First-principles data

When an unsupported (001) film with a thickness of 0.57 nm, made of TaP (I4_1md, No. 109) (4-atomic-layer slab, asymmetric termination, ordered F adsorption on the Ta-terminated top side at a coverage of 9 × 10¹⁴ atoms/cm²) is calculated with r²SCAN (remark: not checked against measurements; for the clean film: magnetic here, unlike the bulk, perhaps spuriously), the fluorine adsorption energy ΔE_ads per adatom (referenced to ½ F2, negative if favorable, without zero-point correction) is -5.14 eV.
When an unsupported (100) film with a thickness of 1.22 nm, made of AlPt (P2_13, No. 198) (10 atomic layers, both surfaces ending in Al/Pt, truncated 0.92 Å above the next Al/Pt layer, ordered top-side F adsorbate layer, 4.2 × 10¹⁴ atoms/cm²) is calculated with PBEsol on rescaled r²SCAN geometries (remark: not checked against measurements), the fluorine adsorption energy ΔE_ads per adatom (referenced to ½ F2, negative if favorable, without zero-point correction) is -3.87 eV.
When an unsupported (111) film with a thickness of 1.24 nm, made of TiSi2 (Fddd, No. 70) (a the shortest and c the longest lattice parameter, 20-atomic-layer film, Si-terminated top and bottom by a cut 0.28 Å above the next Si layer, F coverage of 4.4 atoms/nm² as an ordered layer on the top face) is calculated with r²SCAN (remark: not checked against measurements; for the clean film: partly reconstructed from the ideal cut), the fluorine adsorption energy ΔE_ads per adatom (referenced to ½ F2, negative if favorable, without zero-point correction) is -4.07 eV.